First-principles data

[r²SCAN+rVV10] AuLa3N [Pnma, no. 62]: EFG Vzz (N) = -0.56 ×10²¹ V/m², η of the EFG at N = 0.32, magnitude of the N quadrupole coupling constant = 0.279 MHz, highest nuclear quadrupole resonance frequency of nitrogen = 0.231 MHz
[r2SCAN] Pa2Ru6P [Fm-3m]: EFG Vzz (Pa) = 0.00 ×10²¹ V/m², EFG Vzz (Ru) = -5.96 ×10²¹ V/m², η of the EFG at Ru = 0.00, magnitude of the Ru quadrupole coupling constant = 66.3 MHz, highest nuclear quadrupole resonance frequency of ruthenium = 19.9 MHz, EFG Vzz (P) = 0.00 ×10²¹ V/m²
[r²SCAN+rVV10] ClF3Re [P-1, no. 2]: EFG Vzz (Re) = 25.2 ×10²¹ V/m², η of the EFG at Re = 0.93, magnitude of the Re quadrupole coupling constant = 1181 MHz, highest nuclear quadrupole resonance frequency of rhenium = 316 MHz, EFG Vzz (Cl) = 12.1 ×10²¹ V/m², η of the EFG at Cl = 0.89
[r2SCAN] CoCuPt [P4/nmm, no. 129]: EFG Vzz (Co) = 1.77 ×10²¹ V/m², η of the EFG at Co = 0.00, magnitude of the Co quadrupole coupling constant = 17.9 MHz, highest nuclear quadrupole resonance frequency of cobalt = 3.84 MHz, EFG Vzz (Cu) = 0.06 ×10²¹ V/m², η of the EFG at Cu = 0.00
[r2SCAN] GdH8N4Na [C2/c, no. 15]: EFG Vzz (Na) = -1.16 ×10²¹ V/m², η of the EFG at Na = 0.20, magnitude of the Na quadrupole coupling constant = 2.92 MHz, highest nuclear quadrupole resonance frequency of sodium = 1.47 MHz, EFG Vzz (Gd) = -6.49 ×10²¹ V/m², η of the EFG at Gd = 0.95
[r2SCAN] AlGa2Sr [Pnma, no. 62]: EFG Vzz (Sr) = 0.95 ×10²¹ V/m², η of the EFG at Sr = 0.80, magnitude of the Sr quadrupole coupling constant = 6.97 MHz, highest nuclear quadrupole resonance frequency of strontium = 1.10 MHz, EFG Vzz (Al) = 0.96 ×10²¹ V/m², η of the EFG at Al = 0.67
[r²SCAN+rVV10] Bi2Ca3In3Sn [P-62m, no. 189]: EFG Vzz (Ca) = 0.64 ×10²¹ V/m², η of the EFG at Ca = 0.76, magnitude of the Ca quadrupole coupling constant = 0.628 MHz, highest nuclear quadrupole resonance frequency of calcium = 0.126 MHz, EFG Vzz (In) = 2.79 ×10²¹ V/m², η of the EFG at In = 0.26
[r2SCAN] MoRuSi [Pnma, no. 62]: EFG Vzz (Mo) = 4.60 ×10²¹ V/m², η of the EFG at Mo = 0.96, magnitude of the Mo quadrupole coupling constant = 2.45 MHz, highest nuclear quadrupole resonance frequency of molybdenum = 0.651 MHz, EFG Vzz (Ru) = 1.61 ×10²¹ V/m², η of the EFG at Ru = 0.65